| compound | space group | case | theory | remark | result |
|---|---|---|---|---|---|
| CsH2N | - | (110) film, about 10 Å thick (on the ordered crystal's own axes) | HSE12 | - | theoretical band gap 3.09 eV |
| rhombohedral LaAlO3 | R-3c | mercury incorporated on the aluminum sublattice, 1 out of 14 | DFT (LDA) | - | net spin moment of the cell 0.999 μB; largest spin moment on one atom 0.231 μB |
| Ni-Au-Sn compound Ni4Au2Sn7 | C2/m | - | r2SCAN+rVV10 | - | density of states within about 0.4 eV of the Fermi level 0.353 states/eV per atom |
| Ba-Sr-Au-Ga compound BaSrAu6Ga4 | P6/mmm | - | DFT (PBEsol) | doubtful | density of states within about 0.4 eV of the Fermi level 0.444 states/eV per atom |